First-principles data

Formula	Symmetry	Functional	Calculated energy gap, corrected for any spin-orbit coupling, minus the depth of the self-trapped hole (STH) state measured from the VBM [eV]
Sn2SiO6	#15	derived from HSE06, and from the study of self-trapping (r²SCAN, with the carrier's self-interaction removed), with any spin-orbit correction	1.72
GaNbO4	C2/m	derived from HSE06, and from the study of self-trapping (r²SCAN, with the carrier's self-interaction removed), with any spin-orbit correction	3.32
monazite-type strontium selenate	-	derived from HSE06, and from the study of self-trapping (r²SCAN, with the carrier's self-interaction removed), with any spin-orbit correction	3.36
indium orthoniobate	#13	derived from HSE06, and from the study of self-trapping (r²SCAN, with the carrier's self-interaction removed), with any spin-orbit correction	3.14